Within r²SCAN, an H atom (of a hydroxyl; nearest O at 0.970 and 2.50 Å; its O has Zn at 1.96 Å (which has 4 O), Ga at 2.08 Å (5 O), Zn at 2.31 Å (5 O)) at interstitial H (charge -1; as a hydroxyl; nearest metals Zn at 2.4 Å, Ga at 2.4 Å, Zn at 2.7 Å, In at 3.1 Å and In at 3.3 Å) in InGaZnO4 in the amorphous state (remark: such values missed their lab check, which had only other elements; a learned potential made the glass; metals trap two of the electrons, and in HSE06 such forms are almost never as stable as charge +1; includes a lasting rearrangement of the glass) is found to have a quadrupolar coupling C_Q(²H) of 0.292 MHz and a quadrupole asymmetry parameter η of 0.01.
Within r²SCAN, an H atom (neighbours In at 1.73 Å (which has 5 O), In at 2.09 Å (5 O); nearest O at 2.39 and 2.69 Å) at an O vacancy holding one H (charge +1; as H on metal; the missing O was bonded to 4 In; nearest metals In at 2.1 Å, In at 2.2 Å, In at 2.3 Å, In at 3.0 Å and Ga at 3.3 Å) in amorphous In-Ga-O with In:Ga = 3:1 (remark: such values missed their lab check, which had only other elements; a learned potential made the glass) is found to have a quadrupolar coupling C_Q(²H) of 0.059 MHz and a quadrupole asymmetry parameter η of 0.49.
Within HSE06 on r²SCAN geometries, an H atom (of a hydroxyl; nearest O at 1.037 and 1.43 Å; its O has In at 2.10 Å (which has 6 O), In at 2.20 Å (6 O), In at 2.27 Å (6 O)) at interstitial H (charge +1; as a hydroxyl; nearest metals In at 2.5 Å, In at 2.6 Å, In at 2.8 Å, In at 2.9 Å and In at 2.9 Å) in amorphous mixed oxide of indium, gallium and zinc in the atomic proportions 10:1:1 (remark: such values missed their lab check, which had only other elements; a learned potential made the glass; the structure isn't a minimum in HSE06; includes a lasting rearrangement of the glass) is found to have a quadrupolar coupling C_Q(²H) of 0.120 MHz and a quadrupole asymmetry parameter η of 0.15.
An H atom (neighbours Ga at 1.61 Å (which has 3 O), Ga at 1.77 Å (5 O); nearest O at 2.33 and 2.56 Å) at an O vacancy holding one H (charge +1; as H on metal; the missing O was bonded to 3 Ga; nearest metals Ga at 1.7 Å, Ga at 1.9 Å, Ga at 2.1 Å, Ga at 3.3 Å and Ga at 3.4 Å) in Ga2O3 in the amorphous state was studied in LAK on r²SCAN geometries (remark: such values missed their lab check, which had only other elements; a learned potential made the glass), where its quadrupolar coupling C_Q(²H) equals 0.085 MHz and its quadrupole asymmetry parameter η equals 0.42.
Within r²SCAN, an H atom (neighbours In at 1.80 Å (which has 4 O); nearest O at 2.52 and 2.69 Å) at an O vacancy holding one H (charge +1; as H on metal; the missing O was bonded to 3 In and 1 Zn; nearest metals In at 1.9 Å, In at 2.5 Å, Zn at 2.6 Å, In at 2.7 Å and In at 3.3 Å) in amorphous mixed oxide of indium, gallium and zinc in the atomic proportions 2:1:1 (remark: such values missed their lab check, which had only other elements; a learned potential made the glass; includes a lasting rearrangement of the glass) is found to have a quadrupolar coupling C_Q(²H) of 0.043 MHz and a quadrupole asymmetry parameter η of 0.41.
Within LAK on r²SCAN geometries, an H atom (neighbours In at 1.91 Å (which has 5 O), In at 2.06 Å (5 O), In at 2.36 Å (5 O); nearest O at 2.76 and 2.78 Å) at an O vacancy holding one H (charge +1; as H on metal; the missing O was bonded to 4 In; nearest metals In at 1.9 Å, In at 2.2 Å, In at 2.3 Å, In at 2.5 Å and In at 3.7 Å) in In2O3 in the amorphous state (remark: such values missed their lab check, which had only other elements; a learned potential made the glass) is found to have a quadrupolar coupling C_Q(²H) of 0.052 MHz and a quadrupole asymmetry parameter η of 0.22.
Within HSE06 on r²SCAN geometries, an H atom (neighbours Zn at 1.71 Å (which has 4 O), Ga at 1.76 Å (5 O); nearest O at 2.55 and 2.60 Å) at interstitial H (charge -1; as H on metal; nearest metals Zn at 1.7 Å, Ga at 1.8 Å, In at 2.6 Å, Ga at 3.2 Å and Zn at 3.2 Å) in amorphous mixed oxide of indium, gallium and zinc in the atomic proportions 3:1:2 (remark: such values missed their lab check, which had only other elements; a learned potential made the glass; usually not the lowest form at this charge) is found to have a quadrupolar coupling C_Q(²H) of -0.042 MHz and a quadrupole asymmetry parameter η of 0.80.
Within HSE06 on r²SCAN geometries, an H atom (of a hydroxyl; nearest O at 0.972 and 2.93 Å; its O has In at 2.27 Å (which has 6 O), In at 2.28 Å (6 O), In at 2.62 Å (6 O)) at interstitial H (charge +1; as a hydroxyl; nearest metals In at 2.6 Å, In at 2.6 Å, In at 3.0 Å, Ga at 3.2 Å and In at 3.8 Å) in amorphous In-Ga-Zn oxide (In:Ga:Zn = 3:1:1) (remark: such values missed their lab check, which had only other elements; a learned potential made the glass) is found to have a quadrupolar coupling C_Q(²H) of 0.292 MHz and a quadrupole asymmetry parameter η of 0.05.
Within HSE06 on r²SCAN geometries, an H atom (neighbours In at 1.87 Å (which has 4 O), In at 1.96 Å (4 O); nearest O at 2.71 and 2.84 Å) at an O vacancy holding two H (charge +2; as one H on metal and a hydroxyl; the missing O was bonded to 3 In and 1 Zn; nearest metals In at 2.1 Å, In at 2.1 Å, In at 2.6 Å, Zn at 2.7 Å and In at 3.6 Å) in amorphous mixed oxide of indium, gallium and zinc in the atomic proportions 5:1:3 (remark: such values missed their lab check, which had only other elements; a learned potential made the glass; includes a lasting rearrangement of the glass) is found to have a quadrupolar coupling C_Q(²H) of 0.066 MHz and a quadrupole asymmetry parameter η of 0.03.
An H atom (of a hydroxyl; nearest O at 1.031 and 1.49 Å; its O has Zn at 1.96 Å (which has 4 O), Zn at 2.03 Å (5 O), Zn at 2.04 Å (4 O)) at interstitial H (charge -1; as a hydroxyl; nearest metals Zn at 2.5 Å, Zn at 2.6 Å, Zn at 2.7 Å, In at 2.8 Å and Zn at 3.0 Å) in amorphous In-Zn-O with In:Zn = 1:1 was studied in r²SCAN (remark: such values missed their lab check, which had only other elements; a learned potential made the glass; it may ionize in a larger cell; metals trap two of the electrons, and in HSE06 such forms are almost never as stable as charge +1; includes a lasting rearrangement of the glass), where its quadrupolar coupling C_Q(²H) equals 0.132 MHz and its quadrupole asymmetry parameter η equals 0.05.
An H atom (of a hydroxyl; nearest O at 0.974 and 2.15 Å; its O has Ga at 1.92 Å (which has 4 O), Ga at 2.17 Å (4 O)) at interstitial H (charge -1; as a hydroxyl; nearest metals Ga at 2.3 Å, Zn at 2.4 Å, Ga at 2.5 Å, Ga at 2.6 Å and Ga at 2.7 Å) in amorphous Ga-Zn-O with Ga:Zn = 5:1 was studied in r²SCAN (remark: such values missed their lab check, which had only other elements; a learned potential made the glass; metals trap two of the electrons, and in HSE06 such forms are almost never as stable as charge +1; includes a lasting rearrangement of the glass), where its quadrupolar coupling C_Q(²H) equals 0.272 MHz and its quadrupole asymmetry parameter η equals 0.06.
An H atom (neighbours Zn at 1.64 Å (which has 3 O), Zn at 1.66 Å (3 O); nearest O at 2.47 and 2.57 Å) at an O vacancy holding one H (charge -1; as H on metal; the missing O was bonded to 2 Ga and 2 Zn; nearest metals Ga at 1.3 Å, Zn at 1.8 Å, Zn at 2.1 Å, Zn at 3.2 Å and Zn at 3.4 Å) in amorphous Ga-Zn-O with Ga:Zn = 1:1 was studied in HSE06 on r²SCAN geometries (remark: such values missed their lab check, which had only other elements; a learned potential made the glass; metals trap two of the electrons, and in HSE06 such forms are almost never as stable as charge +1), where its quadrupolar coupling C_Q(²H) equals 0.075 MHz and its quadrupole asymmetry parameter η equals 0.37.
Within LAK on r²SCAN geometries, an H atom (neighbours In at 1.91 Å (which has 5 O), In at 1.92 Å (5 O); nearest O at 2.46 and 2.51 Å) at interstitial H (charge -1; as H on metal; nearest metals In at 1.9 Å, In at 1.9 Å, In at 3.0 Å, In at 3.1 Å and In at 3.4 Å) in amorphous In-Zn-O with In:Zn = 2:1 (remark: such values missed their lab check, which had only other elements; a learned potential made the glass; the structure isn't a minimum in HSE06; usually not the lowest form at this charge) is found to have a quadrupolar coupling C_Q(²H) of 0.038 MHz and a quadrupole asymmetry parameter η of 0.61.
Within HSE06 on r²SCAN geometries, an H atom (neighbours Zn at 1.64 Å (which has 3 O), Zn at 1.69 Å (3 O); nearest O at 2.43 and 2.52 Å) at interstitial H (charge -1; as H on metal; nearest metals Zn at 1.6 Å, Zn at 1.7 Å, Ga at 2.3 Å, Zn at 2.9 Å and Zn at 3.0 Å) in amorphous mixed oxide of indium, gallium and zinc in the atomic proportions 1:3:6 (remark: such values missed their lab check, which had only other elements; a learned potential made the glass; usually not the lowest form at this charge) is found to have a quadrupolar coupling C_Q(²H) of 0.053 MHz and a quadrupole asymmetry parameter η of 0.88.
An H atom (neighbours Zn at 1.68 Å (which has 3 O), In at 1.97 Å (4 O); nearest O at 2.50 and 2.56 Å) at interstitial H (charge -1; as H on metal; nearest metals Zn at 1.7 Å, In at 2.0 Å, Zn at 2.5 Å, Ga at 3.1 Å and Zn at 3.1 Å) in amorphous mixed oxide of indium, gallium and zinc in the atomic proportions 1:1:2 was studied in r²SCAN (remark: such values missed their lab check, which had only other elements; a learned potential made the glass; usually not the lowest form at this charge; the sign means little, as η is near 1), where its quadrupolar coupling C_Q(²H) equals 0.038 MHz and its quadrupole asymmetry parameter η equals 0.94.
Within LAK on r²SCAN geometries, an H atom (of a hydroxyl; nearest O at 0.992 and 1.65 Å; its O has In at 2.17 Å (which has 5 O), In at 2.30 Å (6 O), In at 2.52 Å (6 O)) at interstitial H (charge -1; as a hydroxyl; nearest metals In at 2.6 Å, Ga at 2.7 Å, In at 2.8 Å, In at 2.9 Å and In at 2.9 Å) in amorphous mixed oxide of indium, gallium and zinc in the atomic proportions 2:2:1 (remark: such values missed their lab check, which had only other elements; a learned potential made the glass; the structure isn't a minimum in HSE06; metals trap two of the electrons, and in HSE06 such forms are almost never as stable as charge +1; includes a lasting rearrangement of the glass) is found to have a quadrupolar coupling C_Q(²H) of 0.205 MHz and a quadrupole asymmetry parameter η of 0.04.